Calculated properties

We ran r2SCAN+rVV10 on the reaction O-Al(iBu)2* + NH3 → O-Al(iBu)(NH2)* + isobutane (co-reactant's ligand exchange; following O-H* + Al(iBu)3 → O-Al(iBu)2* + isobutane; the grafted Al is bonded to one O and one OH of the surface) on α-cristobalite SiO2(101) slab with 4.9 single Si–OH groups per square nanometer of surface (cell area 1.63 nm²) (remark: charges from the smooth valence density) and found that its net charge on the reacting O atom from Bader analysis of the transition state is -1.50 e, its net charge on the reacting Al atom from Bader analysis of the transition state is 2.38 e, its net charge on the reacting C atom from Bader analysis of the transition state is -0.62 e and its net charge on the reacting N atom from Bader analysis of the transition state is -1.47 e.